DFT results

formula & space group & theory & shear modulus μ [GPa] & modulus of elasticity in tension [GPa] \\
\hline
TmNiIr & Imma & DFT-r2SCAN & 70 & 186 \\
intermetallic Pd$_2$CdAl & P4/mmm, tetragonal & DFT-r2SCAN & 45 & 122 \\
intermetallic WRu$_4$Ga$_3$ & R$\bar{3}$m, rhombohedral & DFT-r2SCAN & 108 & 284 \\
Sc$_8$As$_4$S$_3$ & C2/m, monoclinic & DFT-PBEsol & 58 & 143 \\